First-principles data

SrNiO3 [Pm-3m] was studied in HSE12s, where its density of states within about 0.4 eV of the Fermi level equals 0.208 states/eV per atom and its largest spin moment on one atom equals 1.312 μB.